Relaxed structures from a DFT study of these cases:
- an O vacancy with added NH near the interface of amorphous HfO2 on amorphous Al2O3
- an O vacancy near the interface of amorphous HfO2 on amorphous Al2O3

They can include metastable forms and reference structures, such as a clean host or a free molecule. Learned potentials proposed many of the starting structures, and made any amorphous part.

A periodic cell (Al52HHf40NO157, charge -1, net moment 1 μB), relaxed in r2SCAN:
251
Lattice="11 0 0 0 11 0 0 0 23.3476" pbc="T T T"
Al 7.779 5.739 0.017
Al 3.308 7.173 0.029
O 0.755 4.525 0.155
Hf 0.041 6.56 0.275
Hf 1.19 9.515 0.332
Hf 4.697 2.303 0.449
O 2.415 0.179 0.518
O 9.67 3.083 0.512
O 3.757 5.463 0.53
O 7.096 7.257 0.649
Hf 8.164 1.847 0.816
Hf 4.5 10.005 0.984
Hf 8.039 8.955 1.098
O 1.733 7.623 1.175
O 10.008 8.211 1.16
O 4.414 7.836 1.339
O 8.587 10.982 1.462
O 7.475 4.967 1.607
O 0.991 1.95 1.676
O 6.292 9.836 1.824
Hf 5.353 5.829 1.864
O 4.387 1.141 2.003
O 5.053 3.761 1.959
O 10.177 5.623 2.018
Hf 0.06 3.77 2.167
O 0.832 9.895 2.325
O 7.021 1.753 2.58
O 3.391 9.931 2.648
Hf 2.334 0.734 2.758
O 1.631 4.43 3.051
Hf 2.87 7.989 3.086
Hf 10.622 8.394 3.151
O 8.415 9.044 3.177
O 3.876 6.271 3.317
Hf 8.422 5.243 3.364
Hf 7.35 10.906 3.405
O 9.528 3.449 3.529
O 6.578 6.448 3.498
Hf 5.287 2.626 3.664
O 1.127 7.228 3.709
O 3.473 1.831 4.131
O 9.399 6.96 4.162
O 7.075 3.936 4.347
O 1.246 0.857 4.437
O 8.964 0.549 4.466
O 4.506 4.222 4.62
Hf 2.609 5.128 4.625
Hf 7.445 7.913 4.737
O 6.351 9.729 4.757
O 3.206 8.514 4.964
O 10.74 9.173 4.984
O 6.445 1.504 5.087
Hf 8.378 2.483 5.082
Hf 10.759 0.119 5.497
O 1.886 3.485 5.551
Hf 5.701 5.53 5.681
O 7.736 6.013 5.738
O 5.748 7.561 5.88
O 1.318 6.029 6.04
Hf 10.541 7.149 6.042
O 4.175 0.24 6.056
Hf 2.634 1.617 6.109
O 10.041 5.022 6.057
Hf 4.624 9.257 6.055
O 10.254 2.055 6.202
O 8.581 8.552 6.221
O 3.795 5.852 6.48
O 1.413 0.015 6.817
O 8.056 3.158 6.918
O 4.348 2.804 6.996
Hf 0.613 4.091 7.008
Hf 5.628 1.208 7.201
O 0.915 8.209 7.293
O 7.698 0.803 7.385
O 9.891 10.583 7.421
Hf 8.431 5.075 7.468
O 6.261 5.004 7.554
Hf 7.912 9.803 7.551
Hf 2.519 6.937 7.675
O 5.861 10.094 7.695
O 1.631 2.425 7.81
O 9.68 6.828 7.817
O 3.683 8.672 7.862
Hf 9.37 1.722 8.124
O 10.068 3.751 8.393
O 1.481 5.299 8.395
Hf 0.643 9.932 8.356
O 3.846 0.747 8.629
Hf 4.858 4.017 8.661
O 5.975 2.333 8.939
O 8.217 8.893 9.218
O 0.043 0.887 9.332
O 4.086 5.902 9.325
Hf 4.279 9.901 9.448
O 8.398 5.449 9.505
Hf 2.203 1.647 9.605
O 3.144 3.516 9.684
Hf 9.428 7.277 9.811
O 2.108 10.318 9.758
O 2.115 7.298 9.902
O 10.921 8.73 9.899
O 8.728 2.218 9.966
O 5.763 8.447 10.062
Hf 2.136 5.237 10.306
O 5.883 10.921 10.391
Hf 9.6 3.974 10.491
O 0.762 3.771 10.572
O 5.563 3.965 10.815
Hf 5.662 1.86 10.897
Hf 4.559 7.113 10.897
O 10.547 6.052 11.021
Hf 7.356 9.633 10.997
Hf 10.122 0.72 11.23
O 3.755 1.475 11.216
O 3.587 8.907 11.238
Hf 1.481 8.85 11.326
O 8.367 7.82 11.472
O 1.288 1.419 11.568
H 8.373 5.534 11.748
O 8.164 0.333 11.871
O 3.168 5.95 12.015
O 10.108 2.606 12.054
N 8.27 4.573 12.069
O 6.098 6.463 12.092
O 10.952 10.08 12.136
Al 0.814 3.114 12.226
Al 6.424 4.68 12.153
Al 2.746 1.205 12.691
O 6.46 2.173 12.746
Al 10.715 6.267 12.789
O 1.101 7.435 12.848
Al 7.459 7.373 12.976
O 6.87 9.124 12.97
O 0.562 4.726 13.124
O 2.121 10.476 13.235
O 2.218 2.899 13.348
Al 8.137 1.361 13.375
O 4.264 0.649 13.619
Al 2.708 6.625 13.628
O 9.061 6.463 13.658
O 9.803 0.708 13.764
Al 0.33 10.676 13.884
O 6.536 4.553 13.951
Al 8.344 4.564 14.023
O 3.528 8.202 14.005
Al 5.615 1.568 14.206
O 8.65 2.829 14.331
Al 3.581 10.034 14.255
O 4.335 5.851 14.502
O 7.001 0.504 14.562
Al 6.835 9.727 14.642
Al 1.497 4.089 14.666
O 6.721 7.319 14.739
O 0.869 1.21 14.909
Al 10.227 2.112 14.954
Al 4.881 7.526 15.011
O 1.914 5.845 15.071
Al 5.318 4.587 15.189
O 10.842 9.634 15.235
O 5.176 9.51 15.29
O 10.841 3.799 15.403
O 5.183 2.76 15.466
O 8.226 9.184 15.605
O 8.426 5.202 15.817
Al 8.223 7.295 15.839
O 3.114 10.859 15.778
Al 2.206 1.373 16.033
O 2.415 3.224 15.983
O 9.983 7.072 16.247
Al 9.324 10.419 16.35
O 9.68 1.219 16.376
Al 10.257 5.19 16.459
Al 0.051 8.451 16.521
O 4.278 7.331 16.675
Al 2.292 6.269 16.806
O 5.834 4.9 16.908
Al 4.342 10.302 17.007
Al 5.516 2.365 17.223
O 1.624 7.926 17.163
Al 7.619 4.694 17.347
O 7.25 2.863 17.395
O 0.745 5.507 17.371
O 5.344 0.684 17.479
O 7.36 7.156 17.459
Al 8.525 1.666 17.586
O 10.332 9.689 17.648
O 8.006 10.994 17.6
O 2.505 1.57 17.745
Al 2.532 3.408 17.779
Al 5.611 7.6 17.787
O 3.197 5.178 17.91
O 9.598 4.406 17.969
O 5.496 9.307 18.009
O 2.943 10.083 18.195
O 4.411 3.166 18.443
Al 4.901 4.982 18.482
Al 6.794 10.317 18.65
Al 2.111 8.668 18.694
O 1.17 3.544 18.96
Al 0.167 5.047 19.039
O 7.613 5.152 19.087
Al 2.686 0.52 19.247
O 9.146 2.068 19.157
O 5.318 6.593 19.175
Al 10.682 10.381 19.242
Al 7.997 7.021 19.257
O 0.851 0.643 19.54
O 9.709 6.942 19.528
O 7.607 8.913 19.471
Al 8.816 3.865 19.601
O 0.684 9.006 19.695
O 3.06 7.929 19.948
O 1.106 6.271 19.977
O 6.696 0.454 20.1
Al 0.993 2.305 20.205
O 2.745 1.994 20.302
O 5.345 4.458 20.291
Al 3.968 3.221 20.403
O 9.447 10.788 20.407
Al 8.262 1.292 20.539
Al 10.999 7.578 20.478
O 3.781 10.657 20.533
O 10.266 4.253 20.561
Al 2.685 6.325 20.789
O 7.829 3.059 20.863
Al 5.735 6.121 20.988
O 7.259 7.03 20.988
O 2.971 4.545 21.126
Al 3.982 8.902 21.145
Al 7.245 8.769 21.185
Al 5.28 0.328 21.264
O 5.065 2.262 21.431
O 5.658 9.4 21.549
Al 6.383 3.514 21.654
O 4.326 6.983 21.722
O 0.479 2.428 21.914
O 0.071 8.112 22.191
Al 9.529 10.642 22.156
O 8.466 1.03 22.314
Al 10.377 3.889 22.364
O 6.412 5.128 22.411
O 1.939 6.368 22.436
O 8.371 9.323 22.442
O 9.439 5.559 22.735
O 3.118 8.98 22.781
Al 2.504 4.582 22.907
O 0.071 10.973 22.891
O 5.173 0.41 23.044
O 2.83 2.818 23.234
Al 1.35 1.571 23.285
O 6.622 2.75 23.303

A periodic cell (Al52HHf40NO157, charge -2), relaxed in r2SCAN:
251
Lattice="11 0 0 0 11 0 0 0 23.3476" pbc="T T T"
Al 3.326 7.158 0.016
O 0.758 4.522 0.148
Hf 0.06 6.571 0.232
Hf 1.197 9.506 0.354
O 2.409 0.179 0.532
Hf 4.703 2.309 0.466
O 9.667 3.09 0.503
O 3.771 5.45 0.526
O 7.155 7.277 0.625
Hf 8.175 1.84 0.779
Hf 8.085 8.967 1.043
Hf 4.524 9.991 0.958
O 10.085 8.27 1.134
O 1.754 7.604 1.171
O 4.438 7.825 1.329
O 8.616 0.002 1.471
O 7.472 4.987 1.587
O 0.988 1.959 1.681
O 6.333 9.84 1.761
Hf 5.347 5.84 1.893
O 4.397 1.17 2.027
O 5.062 3.777 1.988
O 10.196 5.682 2.019
Hf 0.065 3.797 2.165
O 0.887 9.853 2.368
O 7.043 1.766 2.604
O 3.433 9.955 2.619
Hf 2.342 0.748 2.775
O 1.628 4.441 3.064
Hf 2.881 8.035 3.091
O 8.441 9.038 3.149
Hf 10.639 8.336 3.163
Hf 8.415 5.289 3.334
O 3.881 6.313 3.341
Hf 7.397 10.902 3.354
O 9.54 3.51 3.54
O 6.595 6.5 3.483
Hf 5.281 2.657 3.706
O 1.176 7.196 3.744
O 3.455 1.876 4.151
O 9.394 6.98 4.213
O 7.09 4.004 4.333
O 1.221 0.902 4.431
O 8.936 0.591 4.507
O 4.488 4.264 4.648
Hf 2.564 5.208 4.643
O 6.331 9.795 4.699
Hf 7.418 7.97 4.756
O 3.2 8.653 4.941
O 10.755 9.189 4.979
Hf 8.358 2.548 5.095
O 6.437 1.637 5.215
Hf 10.745 0.154 5.503
O 1.861 3.569 5.593
Hf 5.653 5.592 5.727
O 7.671 6.103 5.806
O 5.702 7.644 5.868
O 4.193 0.356 6.092
O 10.005 5.141 6.136
O 1.289 6.083 6.119
Hf 10.513 7.227 6.116
Hf 4.6 9.363 6.083
Hf 2.632 1.702 6.153
O 10.221 2.107 6.232
O 8.528 8.677 6.227
O 3.745 5.973 6.438
O 1.408 0.088 6.822
O 8.028 3.231 6.933
O 4.295 2.915 7.099
Hf 0.597 4.206 7.065
Hf 5.612 1.36 7.321
O 0.9 8.235 7.378
O 9.89 10.655 7.403
Hf 8.361 5.156 7.509
O 6.191 5.029 7.586
Hf 7.906 9.928 7.604
O 7.71 0.922 7.677
O 5.866 10.204 7.706
O 1.556 2.511 7.845
Hf 2.564 6.972 7.765
O 9.537 6.984 7.856
O 3.657 8.776 7.896
Hf 9.426 1.886 8.174
O 10.001 3.871 8.4
Hf 0.657 9.995 8.37
O 1.425 5.385 8.514
O 3.813 0.857 8.59
Hf 4.791 4.145 8.826
O 5.91 2.441 9.106
O 4.088 6.077 9.175
O 10.966 0.874 9.336
O 8.364 9.331 9.382
O 8.291 5.574 9.547
Hf 4.286 10.08 9.507
Hf 2.201 1.735 9.619
O 2.104 10.408 9.741
Hf 9.405 7.435 9.836
O 2.986 3.661 9.851
O 5.73 8.542 10.025
O 10.941 8.825 9.952
O 2.186 7.335 10.086
O 8.935 2.265 10.203
O 5.884 0.085 10.485
Hf 1.793 5.308 10.512
Hf 9.421 4.238 10.599
O 0.465 3.686 10.703
O 10.64 6.13 10.819
Hf 4.418 7.235 10.811
O 5.514 4.195 10.859
Hf 5.556 2.107 11.133
Hf 7.201 9.663 11.098
O 3.705 1.409 11.176
O 3.593 9.055 11.238
Hf 10.24 0.844 11.296
O 8.191 7.775 11.364
Hf 1.473 8.964 11.412
O 1.317 1.454 11.49
O 8.423 0.123 11.937
O 3.287 5.802 12.007
O 5.843 6.555 12.164
O 10.923 10.182 12.196
Al 0.763 3.11 12.365
N 9.201 4.638 12.52
Al 5.197 4.888 12.594
Al 2.732 1.15 12.684
Al 10.379 6.112 12.737
O 0.937 7.408 12.667
O 6.628 1.783 12.788
H 4.622 3.245 12.835
O 10.406 2.069 12.888
Al 7.355 7.298 12.911
O 0.931 4.917 12.977
O 6.772 9.076 12.973
O 2.133 10.371 13.114
O 2.172 2.791 13.41
Al 2.317 6.531 13.46
O 4.208 0.556 13.607
Al 8.117 0.922 13.581
O 8.961 6.975 13.747
O 6.602 4.408 13.816
O 3.4 7.972 13.883
Al 8.323 4.137 14.028
Al 0.332 10.465 13.979
Al 5.604 1.393 14.207
Al 3.515 9.887 14.215
O 4.506 5.505 14.318
O 9.559 0.085 14.447
O 8.528 2.447 14.498
O 6.852 0.209 14.694
Al 1.616 4.028 14.684
O 6.603 7.331 14.738
Al 6.731 9.409 14.736
O 0.864 1 14.892
Al 10.267 1.969 14.893
Al 4.752 7.272 14.853
O 0.441 9.097 14.983
O 2.054 5.761 15.076
O 10.884 3.755 15.206
Al 5.496 4.343 15.196
O 4.998 9.32 15.23
O 5.301 2.57 15.535
Al 8.384 7.199 15.557
O 8.479 5.035 15.69
O 8.223 9.063 15.674
O 3.103 10.774 15.752
Al 2.175 1.254 16.033
O 2.423 3.101 15.995
O 10.054 6.921 16.237
Al 9.205 10.533 16.223
Al 10.312 5.078 16.381
Al 0.12 8.325 16.45
O 9.906 1.358 16.549
O 4.234 7.058 16.549
Al 2.394 6.183 16.813
O 5.86 4.829 16.887
Al 4.329 10.166 16.939
O 1.647 7.774 17.23
Al 5.613 2.218 17.299
Al 7.668 4.825 17.337
O 0.825 5.327 17.304
O 7.437 6.901 17.346
O 10.387 9.732 17.392
O 8.026 0.086 17.548
O 7.288 2.87 17.497
O 5.382 0.515 17.569
Al 8.643 1.755 17.613
Al 5.658 7.405 17.585
O 2.534 1.475 17.742
Al 2.534 3.312 17.782
O 5.563 9.128 17.781
O 9.598 4.414 17.945
O 3.22 5.053 17.968
O 2.988 9.988 18.188
O 4.468 3.048 18.459
Al 4.938 4.875 18.474
Al 6.728 10.325 18.488
Al 2.106 8.602 18.686
O 1.161 3.446 18.962
Al 0.197 4.966 18.987
O 7.615 5.135 19.133
O 5.336 6.54 19.08
Al 10.654 10.352 19.067
Al 2.704 0.442 19.232
O 9.228 2.075 19.219
Al 7.983 7.016 19.197
O 7.563 8.914 19.349
O 0.863 0.555 19.514
O 9.677 6.973 19.504
Al 8.804 3.858 19.61
O 0.626 8.968 19.579
O 1.092 6.225 19.939
O 3.026 7.904 19.981
O 6.699 0.409 20.07
Al 0.979 2.206 20.193
O 2.74 1.928 20.303
O 5.317 4.438 20.287
O 9.453 10.739 20.313
Al 3.95 3.174 20.396
Al 10.989 7.556 20.423
Al 8.257 1.262 20.504
O 3.801 10.611 20.519
O 10.258 4.265 20.556
O 7.8 3.019 20.845
Al 2.672 6.282 20.765
Al 5.756 6.117 20.923
O 7.245 7.071 20.934
O 2.954 4.505 21.126
Al 7.257 8.812 21.086
Al 3.999 8.865 21.145
Al 5.291 0.308 21.249
O 5.063 2.244 21.428
Al 6.37 3.507 21.632
O 5.671 9.395 21.56
O 4.347 6.961 21.698
O 0.479 2.404 21.907
O 0.091 8.092 22.141
Al 9.58 10.612 22.058
O 8.516 1.005 22.28
Al 10.387 3.884 22.341
O 6.449 5.131 22.355
O 1.954 6.353 22.423
O 8.393 9.324 22.38
O 9.452 5.561 22.733
O 3.133 8.969 22.785
Al 2.512 4.57 22.904
O 0.085 10.942 22.869
O 5.166 0.418 23.038
O 2.834 2.811 23.248
Al 1.355 1.568 23.289
O 6.623 2.753 23.298
Al 7.785 5.746 23.336

A periodic cell (Al52HHf40NO157, charge +3, net moment 1 μB), relaxed in r2SCAN:
251
Lattice="11 0 0 0 11 0 0 0 23.3476" pbc="T T T"
Al 3.336 7.154 0.036
O 0.777 4.49 0.151
Hf 0.09 6.527 0.257
Hf 1.227 9.461 0.317
Hf 4.71 2.252 0.439
O 9.689 3.088 0.515
O 2.465 0.129 0.583
O 3.785 5.445 0.554
O 7.126 7.239 0.647
Hf 8.191 1.842 0.804
Hf 4.52 9.989 1.03
Hf 8.096 8.921 1.069
O 1.813 7.599 1.198
O 10.087 8.207 1.155
O 4.433 7.819 1.369
O 8.606 10.977 1.474
O 7.525 4.963 1.57
O 0.969 1.885 1.666
Hf 5.436 5.788 1.774
O 6.341 9.796 1.784
O 5.098 3.728 1.935
O 4.443 1.1 2.033
O 10.227 5.619 2.026
Hf 0.063 3.712 2.111
O 0.932 9.844 2.348
O 7.101 1.779 2.646
Hf 2.31 0.659 2.748
O 3.507 9.889 2.833
O 1.726 4.358 2.875
Hf 2.957 7.947 3.084
Hf 10.726 8.314 3.129
O 8.474 9.04 3.151
Hf 8.486 5.278 3.307
Hf 7.402 10.886 3.304
O 4.021 6.282 3.403
O 6.642 6.48 3.443
O 9.559 3.481 3.541
Hf 5.243 2.575 3.625
O 1.248 7.128 3.627
O 3.399 1.811 4.093
O 9.457 6.982 4.157
O 7.081 4.011 4.319
O 1.177 0.826 4.413
Hf 2.553 5.075 4.448
O 8.91 0.547 4.511
O 4.468 4.171 4.533
Hf 7.473 7.982 4.691
O 6.314 9.778 4.666
Hf 8.373 2.517 5.017
O 10.795 9.133 4.961
O 6.397 1.613 5.181
Hf 5.754 5.584 5.341
O 3.13 8.235 5.268
Hf 10.701 0.085 5.477
O 1.761 3.524 5.501
O 7.791 6.104 5.671
O 5.731 7.591 5.773
O 1.272 6.071 5.882
Hf 2.513 1.628 6.015
Hf 4.686 9.341 5.992
O 4.08 0.255 6.082
Hf 10.382 7.225 6.098
O 10.247 2.058 6.16
O 10.044 5.146 6.212
O 8.554 8.693 6.195
O 3.857 5.664 6.472
O 4.163 2.764 6.746
O 1.35 0.033 6.837
O 8.13 3.201 6.885
Hf 0.677 4.231 7.036
Hf 5.593 1.325 7.117
Hf 2.576 7.194 7.064
O 6.244 5.042 7.271
O 0.813 8.222 7.303
O 9.847 10.675 7.444
Hf 8.335 5.143 7.452
O 7.645 0.87 7.603
Hf 7.893 9.88 7.621
O 5.844 10.132 7.604
O 1.617 2.509 7.839
O 9.443 7.008 7.876
O 3.674 8.739 7.864
Hf 4.545 4.313 8.009
Hf 9.392 1.83 8.053
O 1.811 5.457 8.29
O 10.101 3.839 8.427
Hf 0.591 9.969 8.378
O 5.888 2.8 8.643
O 3.999 0.953 8.742
O 10.982 0.876 9.404
O 8.372 9.325 9.428
Hf 4.266 10.039 9.427
O 8.283 5.498 9.521
O 4.282 5.891 9.464
Hf 2.017 1.735 9.687
O 3.509 3.452 9.652
O 2.088 10.431 9.679
Hf 9.382 7.374 9.875
O 0.033 8.628 9.92
O 8.861 2.186 9.996
O 5.748 8.575 10.042
Hf 2.392 5.233 10.194
Hf 5.088 2.067 10.32
O 5.845 0.137 10.394
Hf 9.502 4.103 10.416
O 1.126 3.662 10.491
O 2.305 7.232 10.497
Hf 4.459 7.321 10.901
O 10.447 5.964 10.962
Hf 7.197 9.737 11.103
O 3.446 1.35 11.21
O 3.615 9.187 11.235
Hf 10.113 0.972 11.342
Hf 1.494 8.994 11.403
O 8.305 7.876 11.491
O 1.109 1.464 11.757
N 6.439 2.917 11.818
H 7.305 3.589 11.799
O 8.218 0.332 11.885
O 5.235 3.65 11.859
O 10.146 2.986 12.066
O 10.895 10.154 12.084
Al 0.908 3.272 12.225
O 3.469 5.736 12.215
O 5.94 6.58 12.169
Al 10.681 6.22 12.702
Al 2.649 1.192 12.787
O 6.514 2.075 12.927
Al 5.147 5.184 12.898
Al 7.417 7.291 12.931
O 0.959 7.5 12.868
O 6.806 9.101 12.994
O 0.842 4.915 13.054
O 2.075 10.376 13.233
O 2.267 2.937 13.378
O 8.974 6.074 13.388
Al 8.132 1.274 13.479
Al 2.427 6.61 13.527
O 4.178 0.628 13.664
O 9.876 0.837 13.664
O 6.568 4.533 13.948
O 3.494 8.051 13.937
Al 0.303 10.667 13.86
Al 8.309 4.537 14.174
Al 5.535 1.461 14.321
O 8.649 2.817 14.339
Al 3.551 9.945 14.26
O 4.547 5.65 14.545
O 6.968 0.42 14.591
Al 1.614 4.082 14.711
O 6.775 7.295 14.741
Al 6.801 9.627 14.684
O 0.916 1.184 14.889
Al 10.286 2.144 14.944
Al 4.858 7.452 15.002
O 2.065 5.82 15.097
O 5.119 9.396 15.243
O 10.781 9.647 15.208
O 10.88 3.855 15.293
Al 5.526 4.453 15.389
O 5.255 2.679 15.584
O 8.198 9.17 15.671
O 3.101 10.768 15.798
O 8.425 5.197 15.867
O 2.433 3.16 16.019
Al 8.199 7.322 15.952
Al 2.219 1.307 16.071
O 9.995 7.067 16.139
O 9.681 1.212 16.327
Al 9.324 10.4 16.398
Al 10.296 5.198 16.45
Al 0.079 8.445 16.488
O 4.28 7.21 16.661
Al 2.374 6.256 16.843
O 5.922 4.875 17.041
O 1.648 7.913 17.149
Al 4.311 10.245 17.062
Al 5.58 2.27 17.354
O 0.779 5.506 17.355
O 5.4 0.581 17.514
O 7.298 2.83 17.462
Al 7.711 4.673 17.458
O 7.369 7.106 17.519
Al 8.598 1.657 17.62
O 10.369 9.656 17.641
O 8.059 10.989 17.648
O 2.577 1.509 17.768
Al 2.585 3.346 17.813
Al 5.603 7.52 17.814
O 3.239 5.113 17.939
O 9.616 4.391 17.953
O 5.511 9.23 17.966
O 2.949 10.04 18.236
O 4.455 3.101 18.504
Al 4.929 4.92 18.567
Al 6.784 10.294 18.637
Al 2.111 8.624 18.716
O 1.187 3.502 18.936
Al 0.221 5.023 19.033
O 9.215 2.058 19.192
O 7.677 5.133 19.183
O 5.329 6.549 19.222
Al 10.702 10.348 19.246
Al 2.695 0.48 19.294
Al 8.02 7.005 19.321
O 0.861 0.618 19.532
O 9.737 6.938 19.529
O 7.596 8.882 19.479
Al 8.867 3.838 19.659
O 0.701 8.982 19.713
O 1.142 6.252 19.972
O 3.088 7.899 19.959
O 6.716 0.435 20.106
Al 0.986 2.279 20.203
O 2.74 1.967 20.332
O 5.374 4.417 20.338
O 9.465 10.756 20.405
Al 3.975 3.175 20.456
Al 0.026 7.551 20.486
Al 8.291 1.258 20.55
O 10.332 4.241 20.561
O 3.804 10.632 20.554
Al 2.713 6.299 20.804
O 7.871 3.03 20.905
Al 5.755 6.099 21.028
O 2.995 4.519 21.149
O 7.289 7.011 21.053
Al 7.269 8.763 21.198
Al 4.007 8.878 21.157
Al 5.31 0.287 21.282
O 5.084 2.223 21.47
O 5.682 9.38 21.564
Al 6.407 3.485 21.673
O 4.347 6.964 21.752
O 0.484 2.391 21.919
Al 9.588 10.624 22.148
O 0.13 8.09 22.2
O 8.517 1.003 22.328
Al 10.418 3.861 22.351
O 8.428 9.303 22.44
O 6.412 5.1 22.457
O 1.964 6.336 22.455
O 9.491 5.552 22.721
O 3.146 8.963 22.798
Al 2.532 4.546 22.927
O 0.136 10.95 22.888
O 5.189 0.362 23.067
Al 1.365 1.516 23.276
O 6.639 2.713 23.32
O 2.841 2.775 23.25
Al 7.825 5.745 23.312
